Q: What does DFT (r2SCAN) give for In2O3 (Ia-3) with Mo on 3.12% of the In sites (9.5×10²⁰ cm⁻³) (periodic array of neutral dopants, site beside 6 O, at the undoped r2SCAN lattice, site symmetry -3) (remark: not checked against measurements; another form is close in energy, and other methods may prefer it)?
A: The average Mo nearest-neighbor distance is 2.124 Å, the displacement of the Mo atom from its ideal lattice site is 0.00 Å, the net magnetic moment per dopant is 2.83 μB, the mean nearest-neighbour distance at the substitution site in the pristine host is 2.183 Å, the mean normal strain (ε_xx + ε_yy + ε_zz)/3 on freeing the cell is -0.045 % and the fractional lattice constant change divided by dopant number density is -0.48 Å³.